Crystal; Space group; Functional; Remark; Highest zone-center phonon [cm-1]
cubic Cs2KMoCl6; Fm-3m, no. 225; MACE-MPA-0 (machine-learned potential); without LO-TO splitting; 289